DFT results

SevenNet-0 (machine-learned potential) run on LiBi₂NbO₆ [Pm] finished: formation energy = -1.81 eV per atom
DFT (r2SCAN) run on Ga₂AlSb₃ [Cm] finished: computed band gap = 0.62 eV
DFT-LDA run on TiTa₂N₃ [I4/mmm], (001) surface, 19.5 Å thick layer (remark: doubtful: it includes the strain energy of another functional's geometry) finished: surface energy = 1.50 J/m²
DFT (PBE) run on Ga₃PAs₂ [Imm2], (010) surface, 12.0 Å thick layer finished: surface energy = 0.57 J/m²
DFT (r2SCAN) run on GaAlNP [P3m1], (11-20) surface, 7.0 Å film finished: electron affinity = 4.08 eV
DFT (PBE) run on In4As3P [P-43m] finished: volume = 29.1 Å³ per atom
DFT-LDA run on LiP5 [Pna21], (100) surface, 15.7 Å film finished: ionization potential = 4.73 eV
DFT (r2SCAN) run on Zn₅S₂Se₂Te [Imm2], (100) surface, 4.0 Å thick layer finished: ionization potential = 5.39 eV
DFT (r2SCAN) run on InI [Cmcm], (001) surface, 9.3 Å film finished: electron affinity = 3.36 eV
DFT-LDA run on ordered Sn₀.₁₂₅Si₀.₈₇₅ [P3m1], Sn-site As, 1 of 4 replaced finished: density of states within about 0.4 eV of the Fermi level = 0.133 states/eV per atom
MACE-MPA-0 (machine-learned potential) run on PtNiSi₂ [P4mm], neutral Pt-site vacancy, pure-element reservoirs, 32-atom supercell finished: formation energy = 1.79 eV
PBE+D3 run on ZnTe, (10-10) film, about 11 Å thick, with O for the outermost Te finished: ionization potential = 5.16 eV
DFT (PBE) run on CoNi₃Si₈ [Cmmm], Ni-site Au (site 1 of 2), 1 of 6 replaced (remark: doubtful: it includes the strain energy of another functional's geometry) finished: substitution energy = 2.39 eV
DFT (PBEsol) run on HfWN₂ [P3̄m1] finished: density of states within about 0.2 eV of the Fermi level = 0.220 states/eV per atom, mean Fermi velocity = 4.162 10⁵ m/s
HSE06+D3(BJ) run on rock-salt ScN [Fm-3m], (001) surface, 4.5 Å film finished: computed smallest direct gap = 1.543 eV [expt.: bulk ScN (rock-salt, Fm-3m): smallest direct gap = 2.1 eV]
DFT-LDA run on Sr₂TiRuO₆ [P4/mmm], Sr-site Ba, 1 of 8 replaced finished: substitution energy = 0.15 eV